{"compound": "HfN₅TiZr₃", "space_group": "R3m", "system": "point defect v_N⁰ (site 2 of 5), 40-atom supercell, referenced to the pure elements", "method": "r2SCAN+SOC", "remark": "doubtful: it includes the strain energy of another functional's geometry", "formation energy [eV]": 3.3}
{"compound": "CGeNbSi", "space_group": "P3m1", "system": "(112̄0) face, d_slab = 7.3 Å", "method": "PW91", "electron work function [eV]": 3.9}
{"compound": "AlAsInP", "space_group": "P3m1", "system": "(112̄0) face, d_slab = 6.2 Å", "method": "DFT-PBE", "theoretical band gap Eg [eV]": 1.0}
{"compound": "orthorhombic palladium monogermanide", "system": "(010) face, d_slab = 7.2 Å", "method": "DFT-PBE", "electron work function [eV]": 4.5}
{"compound": "Ta5NbN6", "space_group": "P-62m", "system": "(10-10) surface, 9.0 Å film", "method": "DFT-PBEsol", "electron work function [eV]": 4.7}
{"compound": "CdInO₄Sc", "space_group": "R3m", "system": "point defect v_Cd⁰, 28-atom supercell, referenced to the pure elements", "method": "PW91", "remark": "doubtful: it includes the strain energy of another functional's geometry", "formation energy [eV]": 5.3}
{"compound": "GeSi₄", "space_group": "R3̄m", "system": "point defect Sb_Si (site 3 of 4), 1 of 32 replaced", "method": "DFT-PBEsol", "substitution energy E_sub [eV]": 0.9}
{"compound": "SSn₃Te₂", "space_group": "P3̄m1", "system": "(101̄0) face, d_slab = 3.7 Å", "method": "DFT-r2SCAN", "remark": "doubtful: it includes the strain energy of another functional's geometry", "γ_surf [J m⁻²]": 0.5}
{"compound": "MgNbO₆Ta", "space_group": "P4̄2₁m", "system": "point defect Mg_Ta⁰, 36-atom supercell", "method": "DFT-HSE06", "theoretical maximum bandgap in the neighbourhood of the Fermi energy [eV]": 3.086, "theoretical occupied-unoccupied gap [eV]": 0.329, "maximum local spin moment [μB]": 0.638}
{"compound": "iron (Fe)", "space_group": "Fm3̄m", "system": "(001) face, d_slab = 3.6 Å", "method": "DFT-PBEsol", "density of states N(E) averaged over approximately EF ± 0.2 eV [states/eV per atom]": 0.893, "spin polarization near the Fermi level [%]": -41.03, "maximum local spin moment [μB]": 2.593}
{"compound": "HfN₂Ti", "space_group": "P6̄m2", "system": "point defect W_Ti, 1 of 9 replaced", "method": "DFT-PBEsol", "density of states N(E) averaged over approximately EF ± 0.4 eV [states/eV per atom]": 0.300}
{"compound": "MnP-type platinum silicide", "system": "(010) face, d_slab = 7.2 Å", "method": "optB88-vdW", "electron work function [eV]": 5.1, "experiment": "PtSi (Pnma): work function = 4.97 eV"}